hydroxylated α-cristobalite SiO₂(101) (single silanols, 4.9 OH/nm²), band of the bend of OH bonded to Si (the higher in wavenumber of 2 such; one mode per cell) at the reacting site after the step O-Ru(EtCp)* + N2H4 → O-Ru(NHNH2)* + EtCpH (earlier: Ru(EtCp)(dmpd) binds at O-H and loses dmpd as Hdmpd; dmpd = 2,4-dimethylpentadienyl), 1.6 nm² cell by r2SCAN+rVV10 (remark: such values missed their lab check in r2SCAN+rVV10; the product may have lower forms) => wave number (harmonic) 1257 cm⁻¹, harmonic frequency of the deuterated isotopologue (D replacing H) 900 cm⁻¹